When tetragonal Mg3CoPt12 (space group No. 123) is calculated with r2SCAN meta-GGA, the mean Bader charge on magnesium atoms is 1.66 e, the mean Bader charge on cobalt atoms is 0.79 e and the mean Bader charge on platinum atoms is -0.48 e. We ran r2SCAN meta-GGA on hexagonal ScP (space group No. 194) and found that its main component Vzz of the EFG tensor at Sc is -1.15 ×10²¹ V/m², its EFG asymmetry (Sc) is 0.00, its magnitude of CQ(Sc) is 6.11 MHz and its position of the highest-frequency peak in the scandium NQR spectrum is 1.31 MHz. We ran r2SCAN meta-GGA on tetragonal CrMnRh4Al2 (space group No. 123) and found that its magnitude of CQ(Mn) is 2.21 MHz, its position of the highest-frequency peak in the manganese NQR spectrum is 0.663 MHz, its main component Vzz of the EFG tensor at Rh is 2.64 ×10²¹ V/m² and its EFG asymmetry (Rh) is 0.71. We ran r²SCAN+rVV10 on orthorhombic CaZnBr4 (space group No. 63) and found that its ΔE(VB1–VB2) is 0.00 eV. We ran r2SCAN meta-GGA on YSc2Ga4 (space group Immm) and found that its E_form is -0.71 eV per atom. We ran r²SCAN+U on tetragonal MgGaCrO4 (space group No. 91) and found that its E_form is -2.54 eV per atom. We ran r²SCAN+rVV10 on orthorhombic BaAuBi3 (space group No. 31) and found that its mean Bader charge on barium atoms is 1.29 e, its mean Bader charge on gold atoms is -0.76 e and its mean Bader charge on bismuth atoms is -0.18 e. When orthorhombic Sr2Pt2GaAl (space group No. 72) is calculated with r2SCAN meta-GGA, the (ρλ)_max (worst transport axis) is 46.5 ×10⁻¹⁶ Ω m².